First-principles data

hybrid DFT (HSE06) gives the (110) surface of monoclinic aluminium niobate in C2/c, monoclinic (t_film = 8.6 Å) an IP of 7.2 eV. r²SCAN+D3(BJ)-ATM predicts that the (100) surface of Ga4NAs2Sb in I-42m (13.8 Å film) has an E_surf of 1.2 J m-2. hybrid DFT (HSE06) gives monoclinic CaGe2O5 a unit cell dimension a of 6.584 Å, a length of lattice vector b of 8.779 Å and a c of 6.908 Å. DFT-LDA predicts that the (110) surface of USb in Pm-3m (15.6 Å film) has a net magnetic moment μ of 1.3 μB per atom.